First-principles data

amorphous Al2O3 on an amorphous InGa3Zn2O8 substrate, O atom (bonded to 1 O at 1.47 Å, 1 Al at 1.86 Å and 1 Ga at 1.97 Å; bonded to the added O; 0.8 Å into the amorphous InGa3Zn2O8 from the interface) at interstitial O (charge 0; 0.9 Å into the amorphous InGa3Zn2O8 from the interface) in a stack by HSE06 (remark: one small model of the interface) -> intrinsic-atomic-orbital (IAO) charge of O (ground state) -0.45 e
the gas-phase ion-pair formation e⁻ + MnCp(CO)2(NCMe) → MnCp(CO)2⁻ + MeCN⁺ + e⁻, NCMe: acetonitrile by B2GP-PLYP-D3(BJ)//ωB97X-D3(BJ) (remark: not checked against measurements; the double hybrid and the other functionals disagree; spin-contaminated) -> thermochemical threshold energy at 0 K 13.14 eV
hexagonal La2O3 (P-3m1), Zr_La–V_O pair, charge +2, spin 1/2, on the O site with 4 La at a mean 2.39 Å, about C3v symmetry, nucleus: O with 6 La at 2.59 to 2.82 Å, 2.59 Å from the atom with the most spin, mean of 3 alike by DD-PBE0 on HSE06 geometries -> isotropic ¹⁷O hyperfine coupling a -6.15 MHz, axial ¹⁷O hyperfine coupling b (A∥ = a + 2b) -0.83 MHz, quadrupole coupling eQVzz/h of ¹⁷O 0.58 MHz, net spin on the atom (in its Voronoi cell) 0.008 electrons
Pt(MeCp)Me3 adsorbed on bare wurtzite ZnO(10-10), adsorbed without dissociation, 0.75/nm² by r2SCAN+rVV10 (remark: partly dissociated, with a bond stretched by over 18%) -> deformation energy of the surface 0.44 eV, deformation energy of the adsorbate 1.75 eV, interaction energy of the deformed adsorbate and surface -3.62 eV, nonlocal dispersion term of the adsorption energy -0.75 eV
atomic Cl adsorbed on Si-terminated MnP-type RhSi(011) (axes b < a < c) precovered with 4.4 PF3 per nm², in-plane cell area 1.58 nm² by rev-vdW-DF2 -> net Bader charge on the adsorbate -0.68 e, work function change on adsorption 0.08 eV, highest harmonic wavenumber of the adsorbate 315 cm-1
HfF4(-111), reaction Hf* + 4 F* + 4 Hacac(g) → Hf vacancy + Hf(acac)4(g) + 4 HF(g) at a top Hf atom (originally bonded to 6 F), surface area of 1.78 nm² per cell by HSE06-D3(BJ)//r2SCAN+rVV10 (remark: r2SCAN+rVV10 missed its lab check on which materials etch) -> overall reaction energy per atom removed 2.85 eV
TiAlN2 (I4_1/amd), bound I–vacancy pair, with the vacancy on the Ti site, by r2SCAN (remark: not checked against measurements; the small cell strains the interstitial, raising its energy; the lone vacancy reconstructs, with one Al atom moved from its own site to a site of Ti) -> log10 of the vacancies per host atom needed to trap half of the I (100 °C) -55.4, log10 of the vacancies per host atom needed to trap half of the I (400 °C) -30.7, log10 of the vacancies per host atom needed to trap half of the I (800 °C) -19.2
HI decomposition (HI* → H* + I*) over F-modified Ir(111) with 13.6 F adatoms per nm², in-plane cell area 1.03 nm² by optB88-vdW//rev-vdW-DF2 (remark: the same calculation in rev-vdW-DF2 missed its lab check on clean surfaces' barriers; an adsorbed state may be short-lived) -> activation barrier from the adsorbed reactant 0.29 eV
luzonite Ga3AlAs4 (P-43m), point defect Nb_Al, ordered phase of the alloy by r2SCAN -> distance from the Nb atom to its nearest neighbour, As (charge +2) 2.50 Å, displacement of the Nb atom from the lattice site (charge +2) 0.03 Å, distance from the Nb atom to its nearest neighbour, As (charge +1) 2.53 Å, displacement of the Nb atom from the lattice site (charge +1) 0.02 Å, distance from the Nb atom to its nearest neighbour, As (charge 0) 2.55 Å, displacement of the Nb atom from the lattice site (charge 0) 0.01 Å
TaN (P-6m2), point defect Li_Ta, chemical potentials bounded by the elemental phases or spontaneous vacancy formation, competing compounds not considered by PBEsol on r2SCAN geometries (remark: not checked against measurements; a structure wasn't relaxed in its final electronic state) -> solution energy (Ta-rich, Li from bulk Li) 2.30 eV, solution energy (N-rich, Li from bulk Li) -0.36 eV
solid Fe(hfac)2(thf)2, molecular crystal, space group Pna2_1, Z = 8 by rev-vdW-DF2 -> mean Fe-O bond length 2.054 Å, shortest intermolecular O-H contact 2.40 Å, shortest intermolecular F-H contact 2.40 Å, shortest intermolecular H-H contact 2.18 Å, shortest intermolecular Fe-F contact 4.19 Å
reaction NiCl2(g) + SiH4(g) → Ni(s) + SiCl2(g) + 2 H2(g) by ωB97M-V with measured sublimation enthalpies (remark: this method missed its lab check) -> reaction enthalpy at 298 K -1.39 eV
non-crystalline Si3N4 with surface concentrations [NH2] = 4.3 nm⁻² and [NH] = 4.3 nm⁻², etch step (*N)2(*NH)SiF + HF(g) → (*N)(*NH)SiF2 + *NH (HF breaking the Si-N back bond (to *N)), cleavage of the 1.78 Å bond of the Si initially coordinated by F at 1.61 Å and N at 1.70, 1.78 and 1.82 Å, cell area 1.16 nm² by r2SCAN+rVV10 (remark: this method missed its lab check on barriers; a higher saddle may lie on the way; its edge-sharing tetrahedra may be unusually reactive; one patch of a glass that a learned potential made; one site of one small amorphous model; the surface is metastable, as it has a lower form) -> transition-state energy (relative to the separated reactants) 0.66 eV, reverse barrier 2.04 eV
wurtzite GaN, Ca_Ga–Mn_Ga pair, charge 0, spin 3/2, about Cs symmetry, nucleus: Ga with 4 N at 1.93 to 1.95 Å, 3.23 Å from the atom with the most spin, mean of 2 alike by DD-PBE0 on HSE06 geometries (remark: the sign means little, as η is near 1) -> quadrupole coupling eQVzz/h of ⁶⁹Ga 4.27 MHz
the reaction Ru(C6H6)(chd)* + O* → Ru(cyclo[CCHCHCHCHCH])(chd)* + OH* on Ru(10-15) precovered with 5.9 O per nm², 1.69 nm² cell, chd: 1,3-cyclohexadiene by RPBE//rev-vdW-DF2 (remark: the layer rearranges into a higher form than its reference, and a lower one may exist; an adsorbate's ring lies on the surface, and has nearly left its metal; the search may have missed a lower arrangement of the layer) -> activation barrier from the separately adsorbed reactants 1.31 eV
In-Ga-Zn oxide (amorphous, 1:1:4 metal atomic ratio), O atom (bonded to 1 Ga and 2 Zn; 2.55 Å from the defect) at interstitial H (charge -1; as H on metal; nearest metals Zn at 1.8 Å, Ga at 1.8 Å, Zn at 2.2 Å, Zn at 2.5 Å and Zn at 2.7 Å) by LAK on r2SCAN geometries (remark: such values missed their lab check; a learned potential made the glass; usually not the lowest form at this charge) -> quadrupole coupling C_Q of ¹⁷O -3.30 MHz
alpha-quartz SiO2, B_Si–Li_i pair, q = -1, S = 1/2, approximately C1 symmetry by HSE06 (remark: this charge is never the stable one) -> net spin on all the B atoms 0.00 electrons, net spin on all the Li atoms 0.19 electrons, net spin on all the O atoms 0.39 electrons, net spin on all the Si atoms 0.43 electrons
beta-Ga2O3 (C2/m), N_O–Sn_Ga pair, charge +1, spin 1/2, on the Ga site with 6 O at a mean 2.00 Å and the O site with 3 Ga at a mean 1.87 Å, about Cs symmetry, nucleus: Ga with 6 O at 1.93 to 2.09 Å, 3.42 Å from the atom with the most spin by r2SCAN on HSE06 geometries (remark: the isotropic part lacks core polarization; in a test radical the isotropic part was over 25% off the all-electron value) -> isotropic ⁶⁹Ga hyperfine coupling a -6.44 MHz, axial ⁶⁹Ga hyperfine coupling b (A∥ = a + 2b) 0.38 MHz
the sublimation 1/2 Ce2(OtBu)8(s) → CeC16H36O4(g), molecular crystal, space group P21/c, 2 formula units per primitive cell by r2SCAN+rVV10//rev-vdW-DF2 (remark: the same calculation in rev-vdW-DF2 missed its lab check on differences between like compounds) -> static sublimation energy (no vibrations) 168.6 kJ/mol, sublimation enthalpy at 298 K 162.6 kJ/mol
Al8SbAs7 (F-43m), point defect Pb_Al, ordered alloy, 16e, As×4 at 2.48 Å on average by G0W0@r2SCAN + r2SCAN relaxation energies (remark: spin-orbit coupling matters here, and is left out; not converged with the cell's size; not checked against measurements) -> transition level above valence band (+1/0) 1.31 eV
IrO2 (P4_2/mnm), solute Rh atoms, chemical potentials bounded by the elemental phases or spontaneous vacancy formation, competing compounds not considered by optB86b-vdW on r2SCAN geometries (remark: the same calculation in r2SCAN missed its lab check) -> equilibrium activation energy of diffusion by Ir vacancies, from its most stable site (Ir-rich) 7.44 eV, equilibrium activation energy of diffusion by Ir vacancies, from its most stable site (O-rich) 4.60 eV
HfN (Fm-3m), point defect Ir_N, chemical potentials bounded by the elemental phases or spontaneous vacancy formation, competing compounds not considered by r2SCAN (remark: not checked against measurements) -> solution energy (Hf-rich, Ir from bulk Ir) 3.26 eV, solution energy (N-rich, Ir from bulk Ir) 4.14 eV
surface dissociation step CH3CH2NH2* + * → CH2CH2NH2* + H* on Co/Si-terminated CoSi2(110) by optB88-vdW//rev-vdW-DF2 (remark: not checked against measurements) -> reaction energy (each species adsorbed separately) 0.03 eV
InAl7N8 (Cm), B on In's site, an ordered alloy, with chemical potentials relative to the elements of -2.55 eV for B and 0 eV for In by r2SCAN with HSE06 band edges + a polaron self-interaction correction (remark: not checked against measurements) -> formation energy with Fermi level at valence band top (charge +1) 0.38 eV